Task: estimate the DFT-PBEsol result for Na4Al2Sc2Te3Se5 [Cm] (remark: doubtful: the gap is so narrow that the bands may be inverted).
Answer: hole effective mass mh* harmonically averaged over directions 0.380 m0

Q: What does MGGAC give for Sc4SiGeO10 [I-4m2]?
A: The hole effective mass mh* harmonically averaged over directions is 2.038 m0.

Task: estimate the PBEsol+D3(BJ)+U result for ordered ZnSe0.75Te0.25 [I-42m].
Answer: hole effective mass mh* harmonically averaged over directions 0.254 m0

Q: What does r2SCAN+rVV10 give for Cd3ZnSe3Te [Cm]?
A: The hole effective mass mh* harmonically averaged over directions is 0.265 m0.